compound & space group & theory & remark & result \\
\hline
tetragonal Co2 Cu1 Ni1 & I4/mmm & WC & - & density of states N(E) averaged over approximately EF ± 0.2 eV 1.201 states/eV per atom; mean Fermi velocity ⟨vF⟩ 2.599 10⁵ m/s; near-EF spin polarization -72.79 %; maximum local spin moment 1.717 μ_B \\
trigonal Mo2 S3 Se1 & P3m1 & MACE-MPA-0 (machine-learned potential) & doubtful: it includes the strain energy of another functional's geometry & formation energy per atom -0.78 eV atom⁻¹ \\
rhombohedral Cd1 S6 Sb2 Ti1 & R3 & PBEsol+U & - & V/N 22.2 Å³/atom \\
antifluorite Li2Se & - & PBE+D3(BJ) & without LO-TO splitting & highest optical phonon frequency at Γ 387 cm-1 \\